Computed values

Fe2P-type Pd$_2$Si by PBEsol => lattice constant a 6.480 Å, lattice constant c 3.432 Å, density 9.616 g/cm³, mean distance to the nearest neighbour 2.459 Å, shortest distance between two atoms 2.411 Å [measured: a = 6.496, c = 3.433 Å (Fe2P type), density 9.46 g/cm³ (hexagonal, large cell)]
Pd$_3$LaSe$_4$ (Pm$\bar{3}$n) by PBE => lattice constant a 7.122 Å
Cu3AgBr4 (P-42m), under -2% of biaxial strain in the (001) plane (on the ordered crystal's own axes) by PBE => lattice constant a 5.768 Å, lattice constant c 6.022 Å
Ge, Sb$_\text{Ge}$, on 1 of 32 sublattice sites by PBEsol => lattice constant a 5.729 Å, mean distance from the doped site to its 4 nearest neighbours 2.650 Å, change in volume per atom 2.210 %
RhB (P6$_3$/mmc) by PBEsol => lattice constant a 3.363 Å, lattice constant c 4.067 Å [measured: a = 3.309, c = 4.224 Å (hexagonal)]
wurtzite InAs (P6$_3$mc), C$_\text{As}$, (0001)-oriented, in-plane biaxial strain of -2%, 1 of 18 sites doped by PBEsol => lattice constant a 4.213 Å, lattice constant c 7.033 Å, mean distance from the doped site to its 4 nearest neighbours 2.207 Å, change in volume per atom -1.675 %
ordered CdS$_{0.5}$Se$_{0.5}$ (Pmn2$_1$) by r2SCAN => lattice constant a 4.249 Å, lattice constant b 8.509 Å, lattice constant c 6.000 Å, density 5.141 g/cm³, mean distance to the nearest neighbour 2.575 Å, mean distance from Se to its 4 nearest neighbours 2.650 Å
ordered Cd$_{0.5}$Zn$_{0.5}$In$_2$O$_4$ (F$\bar{4}$3m), N$_\text{O}$ (next to 3 In and 1 Zn), dopant: N, 12.5% by r2SCAN => lattice constant a 9.112 Å, mean distance from the doped site to its 4 nearest neighbours 2.183 Å, change in volume per atom 0.677 %
δ-WN (P$\bar{6}$m2), Nb$_\text{W}$, on 1 of 18 sublattice sites by PBE => lattice constant a 2.875 Å, lattice constant c 2.899 Å, mean distance from the doped site to its 6 nearest neighbours 2.221 Å, change in volume per atom 0.275 %
Si5C2Ge3 (Cm) by r2SCAN => lattice constant a 11.73 Å, lattice constant b 3.567 Å, lattice constant c 8.850 Å
LaYPd5Zn5 (P3m1), Ga substituting for Zn (site 3 of 3), 1 in 15 by PBEsol => lattice constant a 5.306 Å, lattice constant c 8.553 Å, mean distance from the doped site to its 6 nearest neighbours 2.657 Å, change in volume per atom 0.258 %
SrPdPtAs2 (Cmme) by PBEsol => lattice constant a 6.256 Å, lattice constant b 6.274 Å, lattice constant c 9.963 Å
calcite LuBO$_3$ (R$\bar{3}$c), Si$_\text{B}$, on 1 of 6 sublattice sites by PBE => lattice constant a 4.973 Å, lattice constant c 16.20 Å, mean distance from the doped site to its 3 nearest neighbours 1.648 Å, change in volume per atom 2.113 %
MoTaS$_4$ (P$\bar{3}$m1) by PBE+D3(BJ) => lattice constant a 3.228 Å, lattice constant c 24.01 Å
ordered Zr$_{0.25}$Ti$_{0.75}$O$_2$ (Pm), Nb$_\text{Ti}$ (site 3 of 3), on 1 of 6 sublattice sites by r2SCAN => lattice constant a 6.158 Å, lattice constant b 3.878 Å, mean distance from the doped site to its 5 nearest neighbours 1.937 Å, change in volume per atom 3.313 %
HfZn$_2$GeO$_6$ (R3) by PBE => lattice constant a 5.198 Å, lattice constant c 13.93 Å, density 7.304 g/cm³, mean distance to the nearest neighbour 1.958 Å, mean distance from Zn to its 3 nearest neighbours 2.005 Å